We ran SCAN on Mn3Co3Sn2 (P4mm) (remark: not the ground state; doubtful: it includes the strain energy of another functional's geometry) and found that its E_form is 0.07 eV atom⁻¹.
When tetragonal La₂Sb (I4/mmm, #139) (on the lattice of Ca2Sb) is calculated with LDA (VWN), the mean density of states in a window of roughly ±0.2 eV centred on EF is 1.387 states/eV per atom.
When tetragonal ordered CdS₀.₅Te₀.₅ (P4̄m2, #115) (+1.5% biaxial strain in the (110) plane) is calculated with WC, the lowest optical-branch frequency at the BZ center (negative for an imaginary mode) is 39.98 cm-1.
We ran DFT-r2SCAN on BaLaCuBO5 (P4bm) (+1.5% shear strain between [001] and [100]) and found that its mean density of states in a window of roughly ±0.4 eV centred on EF is 0.098 states/eV per atom, its strain energy is 0.422 meV atom⁻¹ and its τ is 0.683 GPa.
We ran SCAN on trigonal Sb₂GaP₃ (P3m1, #156) (on the lattice of In2GaP3) and found that its mean density of states in a window of roughly ±0.2 eV centred on EF is 0.472 states/eV per atom.
We ran GW (G₀W₀@PBEsol) on Al4Te2SeS (P3m1) and found that its computed Eg is 1.63 eV.
When LiTi2Te4 (Fd-3m) is calculated with TPSS, the highest spin magnetic moment among all atomic sites is 0.479 μB.
We ran MACE-MPA-0 (machine-learned potential) on monoclinic LiMgGa₂ (P2/m, #10) and found that its lowest optical-branch frequency at the BZ center (negative for an imaginary mode) is 48.41 cm-1.